Sr2CaLaNi8 (No. 160), pressurized to 12 GPa by DFT-PBEsol => volume 14.2 Å³ per atom
Hf2PtGe (No. 11) by SevenNet-0 (machine-learned potential) => formation energy -0.93 eV per atom
C6H8N2Se2 (No. 14) by rVV10 => volume 11.4 Å³ per atom
MnNi2Al (No. 123) by DFT (LDA) => lowest optical phonon at the zone centre (negative if imaginary) 191.8 cm⁻¹
Na4TeO5 (No. 79), +0.5% biaxial strain parallel to (110) by hybrid DFT (HSE06) => lattice constant c 4.878 Å, density 3.812 g/cm³, mean distance to the nearest neighbour 2.056 Å, shortest distance from Na to its first shell of neighbours 2.301 Å, longest distance from Na to its first shell of neighbours 2.791 Å, strain normal to the (110) plane -0.176 %
ScGeSbSe4 (R3m), -0.8% biaxial strain in the (0001) plane by rev-vdW-DF2 => volume 24.7 Å³ per atom
Y3PdZn2Al3 (No. 189) by SevenNet-l3i5 (machine-learned potential) => formation energy -0.65 eV per atom
K2MgCoH6 (No. 164), pressurized to 5 GPa by DFT (r2SCAN) => density of states within about 0.2 eV of the Fermi level 0.289 states/eV per atom
TaNb6 (No. 139), +1.6% biaxial strain parallel to (001) by hybrid DFT (HSE06) => mean in-plane stress, positive in tension 3.431 GPa
Mn2Ag2AsS6 (C2/m), spins alternating (001) planes by DFT (r2SCAN) => net magnetic moment 0.00 μB per atom
SiO2 (silicon(IV) oxide) (No. 182), -2.4% strain along [0001], no Poisson relaxation by rigid-ion Morse (force field) (remark: doubtful) => energy relative to the unstrained cell 7.191 meV/atom, uniaxial stress, positive in tension -5.510 GPa
Sr2ScBiO6 (No. 225) by HSEsol => theoretical smallest direct gap 4.171 eV